Calculated properties

| Formula | Space group | Theory | Remark | ΔE_f [eV per atom] |
|---|---|---|---|---|
| tetragonal InPd2Sn | P4/mmm, tetragonal | r2SCAN | - | -0.3 |
| trigonal Cu3S5Sc3Se | P31m, trigonal | r2SCAN+D3(BJ) | doubtful: it includes the strain energy of another functional's geometry | -1.5 |
| trigonal GaHf6NSc | P3m1, trigonal | PET-OMat-S (machine-learned potential) | - | -0.5 |
| tetragonal Cu8Hg | I4/mmm, tetragonal | r2SCAN | - | 0.1 |
| cubic Cr4MoZn | F-43m, cubic | LDA | - | 0.1 |
| Ta2Ge | I4/mcm | LDA | doubtful: it includes the strain energy of another functional's geometry | -0.3 |
| orthorhombic CaN3Ru | Cmcm, orthorhombic | TM | doubtful: it includes the strain energy of another functional's geometry | -0.1 |
| trigonal CHfNbSi | P-3m1, trigonal | RPA@r2SCAN | - | -0.7 |